Formula; Case; Method; Remark; Log10 of the forward rate constant in s⁻¹ (200 °C); Log10 of the forward rate constant in s⁻¹ (300 °C); Log10 of the forward rate constant in s⁻¹ (400 °C)
reaction Al(hfac)(CH3)2* → Al(hfac)(CH3)* + CH3* on Rh(100); hfac: hexafluoroacetylacetonate; harmonic transition-state theory on RPBE//rev-vdW-DF2; the reactant is unbound in this method, so this means little; 12.7; 12.8; 12.8